Simulation summary

Calculations on the barium calcium tungsten oxide BaCaW2O8 [I-4] with GGA-PBEsol yield a computed max. energy gap near EF of 4.154 eV and a computed HOMO-LUMO energy gap ΔEHL of 4.154 eV.
Calculations on Ta substituting for W (site 1 of 3) in W2Se3Te [Cm] (1 in 8) with GGA-PBE yield a computed max. energy gap near EF of 0.843 eV and a computed HOMO-LUMO energy gap ΔEHL of 0.000 eV.